{"formula": "tetragonal ordered BaMg2Sn0.5Ge1.5", "sg": "P-4m2", "xc": "r2SCAN", "average atomic basin volume of barium from Bader analysis [Å3]": 28.7, "average atomic basin volume of magnesium from Bader analysis [Å3]": 7.8, "average atomic basin volume of tin from Bader analysis [Å3]": 40.0, "average atomic basin volume of germanium from Bader analysis [Å3]": 42.9}
{"formula": "monoclinic Cs2TlPbBr6", "sg": "P21/c", "xc": "r2SCAN+rVV10", "average atomic basin volume of cesium from Bader analysis [Å3]": 41.1, "average atomic basin volume of thallium from Bader analysis [Å3]": 24.5, "average atomic basin volume of lead from Bader analysis [Å3]": 23.7, "average atomic basin volume of bromine from Bader analysis [Å3]": 41.7}
{"formula": "tetragonal Ta5FeRu4", "sg": "P4/mmm", "xc": "r2SCAN", "average atomic basin volume of tantalum from Bader analysis [Å3]": 13.8, "average atomic basin volume of iron from Bader analysis [Å3]": 13.6, "average atomic basin volume of ruthenium from Bader analysis [Å3]": 18.1}
{"formula": "Hf2MnCu", "sg": "P4/mmm", "xc": "r2SCAN", "average atomic basin volume of hafnium from Bader analysis [Å3]": 16.3, "average atomic basin volume of manganese from Bader analysis [Å3]": 18.4, "average atomic basin volume of copper from Bader analysis [Å3]": 18.3}
{"formula": "tetragonal Tl4MgBr6", "sg": "P4/mnc", "xc": "r2SCAN+rVV10", "average atomic basin volume of thallium from Bader analysis [Å3]": 29.7, "average atomic basin volume of magnesium from Bader analysis [Å3]": 6.1, "average atomic basin volume of bromine from Bader analysis [Å3]": 35.6}
{"formula": "orthorhombic Mg5CuAu6", "sg": "Immm", "xc": "r2SCAN", "average atomic basin volume of magnesium from Bader analysis [Å3]": 5.6, "average atomic basin volume of copper from Bader analysis [Å3]": 12.2, "average atomic basin volume of gold from Bader analysis [Å3]": 27.1}
{"formula": "orthorhombic Rb2WS4", "sg": "Pnma", "xc": "r2SCAN+rVV10", "average atomic basin volume of rubidium from Bader analysis [Å3]": 27.6, "average atomic basin volume of tungsten from Bader analysis [Å3]": 15.2, "average atomic basin volume of sulfur from Bader analysis [Å3]": 34.5}
{"formula": "rhombohedral Cs4Th3PuS8", "sg": "R-3m", "xc": "r2SCAN+rVV10", "average atomic basin volume of cesium from Bader analysis [Å3]": 36.0, "average atomic basin volume of thorium from Bader analysis [Å3]": 22.5, "average atomic basin volume of plutonium from Bader analysis [Å3]": 22.3, "average atomic basin volume of sulfur from Bader analysis [Å3]": 31.2}